Calculations on the 121Sb Mössbauer resonance in Am3SbO3 [C2/m, #12] with DFT (r2SCAN) yield an isomer shift against InSb (Sb) of 0.35 mm/s, a quadrupole coupling (Sb) of -8.71 mm/s, a field gradient Vzz (Sb) of 19.9 ×10²¹ V/m² and a field gradient's asymmetry (Sb) of 0.36.